compound & symmetry & system & measured & method & remark & specific surface energy [J/m²] \\
\hline
(0001) α-elemental bismuth surface & - & 3.9 Å thick film & Bi (phase not stated): mean surface energy 0.55 J/m² (523 K, approximate value) & DFT-PBE & doubtful: it includes the strain energy of another functional's geometry & 0.14 \\
(100) WMoSi$_{4}$ surface & C2/m & 11.7 Å thick film & - & DFT-PBE & doubtful: it includes the strain energy of another functional's geometry & 2.50 \\
(10-10) TaNb$_{2}$C$_{3}$ surface & P-3m1 & 8.2 Å thick film & - & DFT-PBE & doubtful: it includes the strain energy of another functional's geometry & 3.18 \\
(110) CoCuAl surface & I4mm & 4.0 Å thick film & - & DFT-PBEsol & - & 1.91 \\
β-Sn3N4 & P63/m & (0001) surface, 8.6 Å film & - & DFT-PBE & doubtful: it includes the strain energy of another functional's geometry & 1.52 \\
(100) RuCuAl$_{4}$ surface & I422 & 11.9 Å thick film & - & PET-MAD-S 1.6 (machine-learned potential) & - & 2.00 \\
(010) CdZnO$_{2}$ surface & Pmc2$_{1}$ & 18.0 Å thick film & - & MACE-MPA-0+D3(BJ) (machine-learned potential) & - & 1.01 \\
(010) lithium metatitanate surface & C2/c & 12.8 Å thick film & - & MACE-MPA-0 (machine-learned potential) & - & 1.78 \\
(010) NiCuAl$_{2}$ surface & Cm & 4.4 Å thick film & - & DFT-PBE & - & 1.71 \\
RuCoAl & I4mm & (100) surface, 5.7 Å film & - & DFT-PBEsol & - & 2.67 \\
(100) Si$_{2}$CN$_{4}$ surface & Aea2 & 11.0 Å thick film & - & PET-OMat-S+D3(BJ) (machine-learned potential) & - & 1.41 \\
(11-20) RuIrCo surface & P3m1 & 5.3 Å thick film & - & DFT (LDA) & - & 3.33 \\